DFT-r2SCAN run on YPdPt4Al2 (space group I4/mmm) finished: ⟨V_Bader⟩(Y) = 12.9 Å^3, ⟨V_Bader⟩(Pd) = 17.9 Å^3, ⟨V_Bader⟩(Pt) = 21.6 Å^3, ⟨V_Bader⟩(Al) = 4.4 Å^3
DFT-r2SCAN run on ScAl2F9 (space group P-3m1) finished: Pugh's ratio B/G = 1.90, longitudinal speed of sound = 8.50 km s⁻¹, transverse speed of sound = 4.73 km s⁻¹, Debye sound velocity vD = 5.27 km s⁻¹, Debye characteristic temperature = 666 K, minimum lattice thermal conductivity κ_min = 1.8 W/mK
DFT-r2SCAN run on NiAl2 (space group I4/mmm, no. 139) finished: reflectance at 450 nm = 35 %, reflectance at 550 nm = 50 %, reflectance at 633 nm = 52 %, reflectance at 650 nm = 54 %
DFT-r2SCAN run on WPd6Cu (space group P4/mmm, no. 123) finished: bulk elastic modulus = 207 GPa
DFT-r2SCAN run on Pt2CuAg (space group R3m, no. 160) finished: electric field gradient Vzz at Cu = -2.90 ×10²¹ V/m², electric field gradient asymmetry η at the copper nucleus = 0.00, magnitude of the Cu quadrupole coupling constant = 15.4 MHz, highest ν_NQR(Cu) = 7.70 MHz, electric field gradient Vzz at Ag = -4.49 ×10²¹ V/m², electric field gradient asymmetry η at the silver nucleus = 0.00
DFT-HSE06 run on C16H12BF4FeNO2 (space group P-1, no. 2) finished: calculated direct band gap = 3.79 eV, calculated Eg (with SOC) = 3.76 eV
r2SCAN+U+rVV10 run on Cs2RbMnCl6 (space group I4/mmm) finished: valence band edge splitting ΔEv between spin channels = 0.73 eV, energy separation between the spin-up and spin-down conduction band minima = 2.57 eV
DFT-r2SCAN run on Ti2FePdPt2Al2 (space group P-4m2, no. 115) finished: elastic modulus c11 = 284 GPa, elastic modulus c12 = 104 GPa, elastic modulus c13 = 167 GPa, elastic modulus c33 = 226 GPa, elastic modulus c44 = 91.6 GPa, elastic modulus c66 = 31.9 GPa
DFT-r2SCAN run on Ca2AgZn4Ge3 (space group P-4m2, no. 115) finished: plasma frequency ωp = 4.37 eV, root-mean-square Fermi velocity = 7.66 ×10⁵ m/s, λ × ρ0 = 21.1 ×10⁻¹⁶ Ω m², ωp,min = 2.77 eV, Drude plasma energy (maximum over directions) = 4.98 eV, ρ0λ along the best axis = 16.5 ×10⁻¹⁶ Ω m²
r2SCAN+U run on Sr4Ta3VO12 (space group Im-3m, no. 229) finished: Re(ε) at 633 nm = -0.82, ε2 at 633 nm = 1.3
DFT-r2SCAN run on CaAgAl3 (space group Cmcm, no. 63) finished: Ag 4d orbital occupancy per atom = 9.8, centre of gravity of the occupied Ag 4d states with respect to the Fermi energy = -5.68 eV, Al 3p orbital occupancy per atom = 2.5, centre of gravity of the occupied Al 3p states with respect to the Fermi energy = -2.93 eV
DFT-r2SCAN run on Nb3V3Sb2 (space group Pmm2, no. 25) finished: volume-specific absorption cross-section σ_abs/V of a small sphere in H₂O (400–700 nm) = 11 μm²/μm³, volume-specific absorption cross-section σ_abs/V of a small sphere in H₂O (700–1350 nm) = 3.4 μm²/μm³